DFT results

Compound  Symmetry  Theory  Optical birefringence  Refraction index  lab value
Li3ClF6  C2/m  HSE06, of the electrons alone, at long wavelengths  0.219  1.509  -
monoclinic BeCs2SiS4  C2  r²SCAN, of the electrons alone, at long wavelengths  0.164  1.866  -
monoclinic Ga2S3  Cc  r²SCAN, of the electrons alone  0.052  2.361  size of the birefringence 0.0239 (β, monoclinic, single crystal)
tetragonal NbYO4  I4_1/amd  HSE06, of the electrons alone, at long wavelengths  0.134  1.891  -
cubic NaKSiF6  F-43m  r²SCAN, of the electrons alone, at long wavelengths  0.000  1.344  -
tetragonal AgKSe  P4/nmm  r²SCAN, of the electrons alone, at long wavelengths  0.251  2.349  -
zavaritskite (BiOF)  P4/nmm  HSE06, of the electrons alone, at long wavelengths  0.206  2.076  refractive index 2.213 (zavaritskite, at 589 nm)
orthorhombic Bi2Se3  Pnma  r²SCAN, of the electrons alone, at long wavelengths  0.760  3.898  -
trigonal SnB2O3F2  P31m  r²SCAN, of the electrons alone, at long wavelengths  0.027  1.822  -
PbUO4  R-3m  r²SCAN, of the electrons alone, at long wavelengths  0.020  2.675  -
shandite-type SnInCo3S2  -  r²SCAN, of the electrons alone, at long wavelengths  1.812  5.507  -
orthorhombic BiCl3  Pnma  r²SCAN, of the electrons alone, at long wavelengths  0.157  2.163  -
HgInTeCl3  P21/m  r²SCAN, of the electrons alone, at long wavelengths  0.404  2.156  -
tetragonal AlTl3F6  I4/mmm  HSE06, of the electrons alone, at long wavelengths  0.068  1.686  -
cubic Bi3YO6  Ia-3  HSE06, of the electrons alone, at long wavelengths  0.000  2.326  -
monoclinic AuCsSe4  C2/m  r²SCAN, of the electrons alone, at long wavelengths  1.680  3.074  -